Calculated properties

At the HSE06 level, Al6CuNiPt2 (P3m1) (remark: doubtful: it includes the strain energy of another functional's geometry) shows an E_form of -0.82 eV atom⁻¹.

At the r²SCAN+rVV10 level, Sn2PtSe6 (C2/m) shows an E_form of -0.46 eV atom⁻¹.

At the SevenNet-l3i5 (machine-learned potential) level, MoRh4 (I4/m) shows an E_form of -0.15 eV atom⁻¹.

According to r2SCAN, B3CRu2 (Fmm2) has an E_form of 0.04 eV atom⁻¹.